Simulation summary

Mg3ZnSe3Te in P1, no. 1 by DFT-PBE (remark: doubtful: it includes the strain energy of another functional's geometry) → energy of mixing ΔE_mix (reference states: Zn4Se3Te and Mg4Se3Te, both in space group Cm) -1.601 meV atom⁻¹